{"compound": "SnGe6Si", "space_group": "P3m1", "method": "SevenNet-0 (machine-learned potential)", "formation energy per atom [eV/atom]": 0.03}
{"compound": "GaIn2LuO6", "space_group": "R3", "method": "SevenNet-l3i5 (machine-learned potential)", "formation energy per atom [eV/atom]": -2.12}